r2SCAN with HSE06 band edges gives a substitutional O impurity at the P site in HgP2 (No. 96) (site 8b, x/a = 0.02, y/b = 0.02, z/c = 0.63) a PL band width W(300 K) for hole capture by the 0 state of 0.35 eV.
r2SCAN with HSE06 band edges predicts that interstitial Mo in MgMoN2 (P63/mmc) has a PL band width W(300 K) for hole capture by the 0 state of 0.24 eV.
r2SCAN+rVV10 with HSE06 band edges gives a substitutional N impurity at the Te site in BaMgTe2 (No. 62) (4c site (0.13, 0.25, 0.75)) an emission linewidth at 300 K for electron capture by the 0 charge state of 0.41 eV.
r2SCAN with HSE06 band edges gives a Ca interstitial in Ca2O8Zr3 (No. 12) (remark: further charges may be stable) a PL band width W(300 K) for hole capture by the +1 state of 0.67 eV.
r2SCAN+rVV10 with HSE06 band edges predicts that interstitial Zn in h-BN (P63/mmc) has an emission linewidth at 300 K for electron capture by the +1 charge state of 0.56 eV.
r2SCAN+rVV10 with HSE06 band edges predicts that Cu on the Ta site in CuRb2Se4Ta (No. 70) has a PL band width W(300 K) for hole capture by the -2 state of 0.29 eV.
HSE06 gives a substitutional Pd impurity at the Sn site in rutile tin dioxide (remark: further charges may be stable) an emission linewidth at 300 K for electron capture by the +1 charge state of 0.61 eV.
r2SCAN with HSE06 band edges predicts that a substitutional C impurity at the O site in y-yttrium disilicate (Wyckoff 2e, x = 0.99, y = 0.25, z = 0.34) (remark: further charges may be stable) has an emission linewidth at 300 K for electron capture by the +2 charge state of 0.95 eV.
r2SCAN with HSE06 band edges gives La on Ga's site in La3GaO6 (Cmc21) a PL band width W(300 K) for hole capture by the -2 state of 0.66 eV.
r2SCAN with HSE06 band edges predicts that Zn on the Ca site in scheelite-type CaF4Zn (remark: further charges may be stable) has an emission linewidth at 300 K for electron capture by the +1 charge state of 1.00 eV.
DD-RSH-CAM gives a substitutional Co impurity at the C site in 4H-silicon carbide (crystallographic site 2a located at 0, 0, 0.19) (remark: further charges may be stable) a PL band width W(300 K) for hole capture by the +1 state of 0.52 eV.
r2SCAN+rVV10 with HSE06 band edges gives a substitutional Cr impurity at the Mg site in AgAlMg2Se4 (No. 121) an emission linewidth at 300 K for electron capture by the +1 charge state of 0.32 eV.
r2SCAN+rVV10 with HSE06 band edges gives a substitutional Br impurity at the Se site in Ga7Se10 (No. 155) (Wyckoff 9d, x = 0.59, y = 0, z = 0) (remark: further charges may be stable) a PL band width W(300 K) for hole capture by the -1 state of 0.44 eV.
r2SCAN with HSE06 band edges predicts that Co on Zn's site in ZnInGaO4 (R3m) has a PL band width W(300 K) for hole capture by the 0 state of 0.55 eV.
r2SCAN+rVV10 with HSE06 band edges gives Ge on the Mg site in As4CdGe2Mg (No. 82) a PL band width W(300 K) for hole capture by the +1 state of 0.26 eV.
r2SCAN+rVV10 with HSE06 band edges predicts that a substitutional Mo impurity at the As site in AsKLi2Se4 (No. 121) (remark: further charges may be stable) has a PL band width W(300 K) for hole capture by the 0 state of 0.30 eV.
HSE06 predicts that a substitutional P impurity at the S site in wurtzite zinc sulfide (No. 186) has an emission linewidth at 300 K for electron capture by the 0 charge state of 0.37 eV.
r2SCAN with HSE06 band edges gives Mg on the Al site in Al2MgO6Ti (No. 146) (crystallographic site 3a located at 0, 0, 0.71) (remark: further charges may be stable) an emission linewidth at 300 K for electron capture by the 0 charge state of 0.72 eV.
r2SCAN with HSE06 band edges gives O on F's site in CsSbF4 (Pbam) (site 4h at 0.16 0.1 0.5) an emission linewidth at 300 K for electron capture by the 0 charge state of 0.73 eV.
r2SCAN with HSE06 band edges predicts that a substitutional Gd impurity at the Ca site in double perovskite calcium magnesium tungstate (remark: further charges may be stable; Its formation energy is below zero at every Fermi level, so either the crystal takes up this defect in bulk, or a competing phase that would limit it isn't listed, or that is only the error of Gd's chemical potential) has a PL band width W(300 K) for hole capture by the 0 state of 0.68 eV.
r2SCAN with HSE06 band edges gives N on O's site in PKU-5 (Al4B6O15) (site 9b at 0.15 0.12 0.86) (remark: further charges may be stable) an emission linewidth at 300 K for electron capture by the 0 charge state of 0.95 eV.
r2SCAN with HSE06 band edges predicts that a substitutional N impurity at the S site in GeS2 (germanium disulfide) (No. 122) has an emission linewidth at 300 K for electron capture by the 0 charge state of 0.47 eV.
r2SCAN with HSE06 band edges predicts that a substitutional Mg impurity at the Al site in AlLa3O6 (No. 36) has an emission linewidth at 300 K for electron capture by the 0 charge state of 0.72 eV.
r2SCAN with HSE06 band edges predicts that a substitutional N impurity at the S site in Mg6S5Se (No. 12) (4g (0, 0.33, 0)) has an emission linewidth at 300 K for electron capture by the 0 charge state of 0.55 eV.